MgO(100) (Fm-3m)/MoO2(001) (P4_2/mnm) interface by r2SCAN+rVV10 (remark: an idealized interface; this method failed its lab check) -> inverse interface capacitance with relaxed ions -2.5 m²/F, added equivalent oxide thickness with relaxed ions -0.8 Å
C2/c Y2SiO5(11-1) on Fm-3m Pd(111) by r2SCAN+rVV10 (remark: an idealized interface; this method failed its lab check) -> inverse interface capacitance with relaxed ions 0.1 m²/F, added equivalent oxide thickness with relaxed ions 0.0 Å
GeO2(10-10) (P3_121)/Ir(111) (Fm-3m) interface by r2SCAN+rVV10 (remark: an idealized interface; this method failed its lab check) -> inverse interface capacitance with relaxed ions -2.5 m²/F, added equivalent oxide thickness with relaxed ions -0.9 Å
HfZrO4(10-2) (P2_1)/Al(111) (Fm-3m) interface by r2SCAN+rVV10 (remark: an idealized interface; this method failed its lab check) -> inverse interface capacitance with relaxed ions 0.3 m²/F, added equivalent oxide thickness with relaxed ions 0.1 Å
HfO2(110) (Fm-3m) (distorted by relaxation)/FeCo(110) (Pm-3m) interface by r2SCAN+rVV10 (remark: an idealized interface; this method failed its lab check) -> inverse interface capacitance with relaxed ions 0.4 m²/F, added equivalent oxide thickness with relaxed ions 0.1 Å
HfO2(001) (P4_2/nmc)/Cu(100) (Fm-3m) interface by r2SCAN+rVV10 (remark: an idealized interface; this method failed its lab check) -> inverse interface capacitance with relaxed ions 1.1 m²/F, added equivalent oxide thickness with relaxed ions 0.4 Å
La2Si2O7(001) (P2_1/c)/Ru(10-10) (P6_3/mmc) interface by r2SCAN+rVV10 (remark: an idealized interface; this method failed its lab check) -> inverse interface capacitance with relaxed ions 1.9 m²/F, added equivalent oxide thickness with relaxed ions 0.7 Å
Fm-3m MgO(100) on Fm-3m Rh(100) by r2SCAN+rVV10 (remark: an idealized interface; this method failed its lab check) -> inverse interface capacitance with relaxed ions -1.3 m²/F, added equivalent oxide thickness with relaxed ions -0.5 Å